| compound | space group | method | result |
|---|---|---|---|
| Li₄Fe₂O₅ | Cmmm | HSE | calculated Eg (direct) 3.50 eV |
| TlCaSeI | R3m | HSE | calculated Eg (direct) 3.11 eV; calculated Eg^SOC 2.47 eV; calculated smallest direct gap including spin–orbit coupling (SOC) 2.87 eV |
| C₁₀H₁₀Cl₂N₂ | P1̄ | HSE | calculated Eg (direct) 4.58 eV; calculated Eg^SOC 4.53 eV |
| LuScO₃ | P6₃cm | GW (G0W0@r2SCAN) | calculated Eg (direct) 5.63 eV; renormalisation factor Z at the valence-band maximum 0.78; spectral weight of the quasiparticle peak at the CBM 0.81; calculated Eg^SOC 5.48 eV; calculated smallest direct gap including spin–orbit coupling (SOC) 5.48 eV |
| Li₂NpCl₆ | P4₂/mnm | HSE | calculated Eg (direct) 3.47 eV |
| Ba₂La₂Mn₄O₁₁ | Cmmm | HSE | calculated Eg (direct) 2.44 eV |
| Ga₂TeSeS | Cc | HSE | calculated Eg (direct) 2.38 eV; calculated Eg^SOC 2.21 eV; calculated smallest direct gap including spin–orbit coupling (SOC) 2.21 eV |
| Cs₃FeF₆ | Fm3̄m | HSE | calculated Eg (direct) 5.33 eV |
| K4Au2SbAs | Amm2 | HSE | calculated Eg (direct) 1.58 eV; calculated Eg^SOC 1.42 eV; calculated smallest direct gap including spin–orbit coupling (SOC) 1.49 eV |
| BiMgO(AsO₄) | P1̄ | HSE | calculated Eg (direct) 5.00 eV; calculated Eg^SOC 4.56 eV; calculated smallest direct gap including spin–orbit coupling (SOC) 4.69 eV |
| Cs₂VPoSe₂ | C2/m | r2SCAN+rVV10 | calculated Eg (direct) 0.78 eV; calculated Eg^SOC 0.75 eV |
| NbF4 | I4/mmm | HSE | calculated Eg (direct) 2.65 eV |